Computed values

Compound & System & Theory & Remark & Initial-state Ga 1s core-level shift (CLS) from the mean Ga binding energy in the defect-free film [eV] & Initial-state Ga 1s core-level binding energy shift relative to the same atom in the defect-free structure [eV] \\
\hline
amorphous InGaZnO4 (cooled at 3 K/ps) & Ga atom (bonded to 4 O; 3.89 Å from the defect) at interstitial H (charge -1; as H on metal; nearest metals Zn at 1.5 Å, Ga at 2.5 Å, Ga at 2.7 Å, In at 2.9 Å and Ga at 3.0 Å) & r²SCAN & not checked against measurements; a learned potential made the glass; usually not the lowest form at this charge; includes a lasting rearrangement of the glass; without the cell's charged background, about 0.2 eV higher per unit of positive charge; with the core hole its sign may differ & 0.17 & 0.12 \\